DFT results

charge-compensated La-doped tetragonal ZrO2 (P42/nmc) with La on 6.25% of cation sites and vacancies on 1.56% of O sites, Zr30La2O63 SQS supercell, one configuration, matched to the polar phase's (001) plane at -1% biaxial strain, own lowest-energy orientation | r2SCAN meta-GGA (remark: the same calculation in r2SCAN+rVV10 missed its lab check) | mean static permittivity (at fixed strain) 53.1 | static permittivity normal to the film (at fixed strain, with its fourfold axis in the film's plane) 74.0 | lowest principal static permittivity (at fixed strain) 20.5 | middle principal static permittivity (at fixed strain) 60.1 | highest principal static permittivity (at fixed strain) 78.8
Rh on Ta's site in amorphous Ta50C25N25, mean over sites | RPBE on r²SCAN geometries (remark: not checked against measurements; a learned potential made the glass; some hops end in hardly any well; sites were chosen for an easy hop of the host's atom) | barrier to hop into a neighbouring Ta vacancy 0.57 eV | activation energy of the vacancy hop relative to Ta's own (barrier difference less binding) -0.16 eV
substitutional Ni on the Al site at the Σ7(321)[-111] symmetric tilt grain boundary in CsCl-type NiAl, boundary loaded with 1.09 solute atoms per nm² | LAK + Landauer transport (remark: the same calculation in r2SCAN missed its lab check on pure metals' clean boundaries; may not be converged; the boundary changed form in its last relaxation) | specific resistance added to the clean boundary's 0.041 fΩ m² | specific resistance 0.832 fΩ m² | mean electron reflection probability 46.5 % | Landauer conductance per area 0.5583 ×10¹⁵ S/m²
clean W(100), one impact of a neutral 25 eV He atom, incidence along the surface normal, impact parameter 1.18 Å with respect to first-layer W and 1.37 Å with respect to W at 1.5 Å depth, surface temperature 0 K, depth counted downward from the top host atom | r²SCAN molecular dynamics (remark: one trajectory, not a mean) | kinetic energy of the projectile (at 53.3 fs) 20.97 eV
gas-phase dissociation AlCpCl⁻ (rearranged) → AlCl + Cp⁻ | ωB97M-V//ωB97X-D3(BJ) (remark: not checked against measurements) | dissociation energy at 0 K 1.60 eV
single-atom Hf on a suspended graphene sheet with a 4O-substituted divacancy rim, initial adsorption site, periodic layer of 70 atoms per supercell | r²SCAN+rVV10 | work function (on the atom's side) 4.06 eV
Si(110) surface with all other surface sites capped by H, reaction GeH4(g) → GeH3* + H* (dissociative adsorption) at two top atoms that surface each other across a trough (bare Si and bare Si), 1.25 nm² supercell | rev-vdW-DF2//r²SCAN+rVV10 (remark: not checked against measurements) | adsorption energy before reaction (negative if bound) -0.28 eV | reaction energy (from the separated reactants to the product) -2.47 eV
the aqueous cleavage of the Si-Si bond of Si(SiH3)2F-SiH3 (a cluster model of silicon) by HF, 3 further explicit waters, etchant at 1 mol/L, associative path | DLPNO-CCSD(T)/CBS//B3LYP-D4 plus ωB97M-V/SMD solvation (remark: this method missed its lab check; in ωB97M-V/SMD it lies below a neighboring minimum, so is no barrier from that side) | Gibbs energy of the first transition state relative to the separated reactants (Si-F forms and H transfer, 25 °C) 50.8 kJ/mol
Mo (molybdenum) [#229], freestanding [111]-oriented nanowire, 0.94 nm in diameter,, 12-atom repeat unit, axial transport at 300 K | PBEsol + non-self-consistent spin-orbit coupling on rescaled r²SCAN geometries (remark: not checked against measurements; functionals differ widely on its moments; the k-mesh may miscount a channel) | ballistic conductance 10.7 G₀ | ballistic conductance per cross-sectional area 1.22 ×10¹⁵ S/m² | ratio to the bulk's ballistic conductance per area 0.951 | ratio to the bulk's conductivity (at the same constant relaxation time) 0.541
DMAS on bare Ta(110), adsorbed as the whole molecule, 0.81 per square nanometre | r²SCAN+rVV10 (remark: at best metastable, as a reacted form is lower in r2SCAN+rVV10) | deformation energy of the surface 0.31 eV | deformation energy of the adsorbate 2.27 eV | interaction energy of the deformed adsorbate and surface -5.78 eV | nonlocal dispersion term of the adsorption energy -0.51 eV
amorphous indium gallium zinc oxide with an atomic ratio of In:Ga:Zn = 4:2:3, O atom (bonded to 2 In and 2 Ga at 1.90 to 2.34 Å), sample 4, generated by quenching, no defect introduced | LAK on r²SCAN geometries (remark: such values missed their lab check; a learned potential made the glass) | quadrupole coupling C_Q of ¹⁷O 3.25 MHz
hydroxylated α-Al2O3(0001) (15.3 bridging OH/nm²), band of the O-H stretch of weakly hydrogen-bonded OH bonded to two Al (2 modes per cell) at the reacting site after the step O-H* + SiMe3(NMe2) → O-SiMe3* + HNMe2, 1.4 nm² surface cell | GGA-PBEsol (remark: not checked against measurements; the product may have lower forms) | infrared intensity (per cell, field normal to the surface) 120 km/mol
dissociative electron attachment to gas-phase NiClBr yielding NiCl⁻ + Br | ωB97M-V//ωB97X-D3(BJ) (remark: not checked against measurements; a ground state's spin is unsure) | thermochemical threshold energy at 0 K 1.76 eV
interstitial hydrogen in amorphous indium gallium zinc oxide (In:Ga:Zn = 5:1:3), arithmetic mean over O sites with 3-fold coordination by In | r2SCAN meta-GGA (remark: a learned potential made the glass; not checked against measurements) | energy relative to the average O site (charge +1) -0.31 eV
HF adsorbate on NiSi2(111), Si-terminated | rev-vdW-DF2 | zero-point energy change on adsorption 0.03 eV | net Bader charge on the adsorbate -0.08 e | work function change on adsorption (one adsorbate per 1.15 nm²) 0.54 eV | highest harmonic wavenumber of the adsorbate 3606 cm-1
Ga-site W with added H close to the a-Al2O3/a-InGa3Zn2O8 interface, within non-crystalline InGa3Zn2O8, 0.6 Å from interface no. 1 | TASK (remark: one site in one model; one charge is only metastable; the glass itself may hold the carrier; the passivant doesn't stay bonded at the defect; includes a wider rearrangement of the stack; an unsure charge correction; the same calculation in HSE06 missed its lab check) | transition level above valence band of amorphous InGa3Zn2O8 (+4/+1) 2.87 eV
NH2- and NH-covered beta-phase Si3N4(0001) (6.0 and 6.0 per nm², respectively), Mo atom (in F5Mo; bonded to 5 F, and to N of the surface) of reacted MoF6 (split into F5H2MoN (with NH2 from the slab, with no bond to the surface) and F (on Si)), at a coverage of 0.67/nm² | r²SCAN+rVV10 (remark: other products may be lower) | shortest bond length Mo-F 1.86 Å | longest bond length Mo-F 1.87 Å | bond length Mo-N (to the surface) 1.87 Å | height above the adsorbate-free surface's top heavy atom 2.6 Å
one indium atom on an unsupported, defect-free monolayer of InSe | RPBE on r²SCAN+rVV10 geometries (remark: the same calculation in r2SCAN+rVV10 missed its lab check; may not be converged) | binding energy (at its deepest site, against the free atom, positive if bound) 0.75 eV | energy relative to the free atom (at the transition state for passing through) 1.37 eV
aqueous conversion of [Sc(OH)(H2O)5]²⁺ (octahedral, singlet) to [Sc(OH)(H2O)6]²⁺ (pentagonal bipyramidal, singlet), atom balance closed with H2O(liq) | r²SCAN-D4/SMD//B3LYP-D4 with no outer waters (remark: not checked against measurements) | standard Gibbs energy change at 25 °C 4.1 kJ/mol
AlEt3 adsorbed on bare Co(0001), coverage 1.19 per nm², reacted: split into AlC4H10 (on Co) and C2H5 (on Co), 1 Al-C bond opened | rev-vdW-DF2 (remark: the same calculation in r2SCAN+rVV10 missed its lab check; counts from the monomer, though the vapour can be largely dimers; other products may be lower) | reactive adsorption energy from the gas (negative if exothermic) -1.93 eV
TiTaN2 [#141], Al-on-N substitution, ordered alloy | PBEsol on r²SCAN geometries (remark: not checked against measurements) | solution energy (against bulk Al and N2) 8.52 eV
8-formula-unit BaTiO3 perovskite supercell with 1 Sn substituted for Ti, R3m, stress-free | DD-PBE0 on r²SCAN+rVV10 geometries (remark: not checked against measurements) | calculated band gap 4.08 eV
N at the coincidence interface of Ir(111) with Ta-terminated WC-type TaN(0001), one solute atom per 1.02 nm², matched at 16:13 surface cells, rotated by 13.9°, TaN strained by 2.7% and 2.7% | GGA-PBEsol (remark: not checked against measurements; an idealized interface, with no sites tried inside the TaN) | segregation energy from an interstitial site in bulk Ir (negative if bound) (most stable site) -3.08 eV
CuAu-I ordered InGaAs2 [#115], Pt-on-Ga substitution, total spin moment of 0 μB in the +1 charge state and 1 μB in the 0 charge state | HSE06 hybrid DFT (remark: the spin is unsure; such values missed their lab check) | emission width at 0 K (electron capture at charge +1) 0.09 eV